First-principles data

LC-ωPBE run on SiO₂ on biaxially strained Si₀.₅Ge₀.₅(001) (in-plane lattice constant of Si), Si dangling bond (backed by two Si and one Ge, a centre of the Pb family) near the interface, 0.9 Å into the Si0.5Ge0.5 from interface 1, total charge 0, reaction: Si• + HF → Si-F + H (remark: one path at one site in one model; the released atom ends up bonded, not free; an end point may not be fully relaxed; more than one step, with one saddle converged; not checked against measurements) finished: apparent reaction barrier measured from the isolated neutral dangling bond and gaseous HF = 1.25 eV